| Formula | Case | Functional | Remark | AR [fΩ m²] | Electron reflection coefficient R (mean) [%] | Landauer conductance divided by cross-sectional area [×10¹⁵ S/m²] |
|---|---|---|---|---|---|---|
| CsCl-structure IrAl(110) / 7-plane N-terminated rock-salt TaN(111) / CsCl-structure IrAl(110) | bottom-to-top order, 8:12:8 commensurate interface supercell (surface cells per layer), max. strain 3.2%, layer-to-layer twist of close-packed rows 7°, then 7° | LAK + Landauer transport | the same calculation in r2SCAN missed its lab check on sharp joins of pure metals; an idealized interface; a form of nearly equal energy has another resistance; a layer is distorted or partly rebuilt; may not be converged; tunneling, so only an order of magnitude | 2400 | 99.8 | 0.0004159 |
| Σ7 (0001) twist grain boundary in hcp Hf | - | PBEsol + Landauer transport | the same calculation in r2SCAN missed its lab check; may include another fault beside the boundary | 2.36 | 58.7 | 0.2484 |
| (33-64) TB in TaN (WC structure) | - | LAK + Landauer transport | the same calculation in r2SCAN missed its lab check on pure metals' clean boundaries; a lower structure may exist; sensitive to the cell, as the crystal has few channels | 157 | 80.4 | 0.005123 |